DFT results

| formula | space group | method | volume [Å³/atom] |
|---|---|---|---|
| ordered In$_{0.5}$Ga$_{0.25}$Al$_{0.25}$P | Pm, monoclinic | GFN1-xTB (tight binding) | 23.9 |